Computed values

Crystal; Symmetry; System; Theory; Remark; Result
ScMnSn; Pnma, orthorhombic; -; GGA-PBEsol; -; "density of electronic states g(E) within roughly 0.4 eV on either side of the Fermi level 0.885 states/eV per atom; largest on-site spin moment 3.156 μB"
Hf2GeSiO8; P2/m, monoclinic; -; GGA-PBEsol; -; hole eff. mass (directional harmonic avg.) 1.681 m0
Hg2ZnSeTe2; P3m1, trigonal; -; vdW-DF; -; bulk modulus B0 37 GPa
gamma-TaNO; -; under +2.25% shear between [100] and [010]; r²SCAN; -; "strain-induced change in total energy 1.343 meV/atom; σ_shear 1.418 GPa"
Sn3Ge5Se8; P1; -; LDA; -; calculated Eg^dir 0.863 eV
Ga5Sb2AsTe3; Pmm2, orthorhombic; -; GGA-PBEsol; -; θD from elastic constants 221.7 K
Hf3P4; C2/m, monoclinic; -; SOGGA11; -; mean atomic volume 21.1 A^3/atom
Co2Pt3Pd2; C2/m, monoclinic; ferromagnetic; WC; -; magnetic moment 0.78 Bohr magnetons per atom
RbNa2MnO4; I-4, tetragonal; using the RbNa2ReO4 cell parameters; DD-r2SCANH; -; magnetic moment 0.25 Bohr magnetons per atom
TiCoCu; I4mm; at 2.5 GPa; PBEsol+DMFT; -; "max. long-lived d moment (PM state) 0.430 μB; maximum short-time (τ = 0) d-shell moment 1.622 μB; quasiparticle mass enhancement 1/Z 1.556"
RbCrTeO6; P312; -; GGA-PBEsol; without LO-TO splitting; highest-frequency Γ mode without LO–TO splitting 681 cm^-1
Sr2ZrHfO6; Fm-3m, cubic; -; r²SCAN; doubtful; hole eff. mass (directional harmonic avg.) 1.300 m0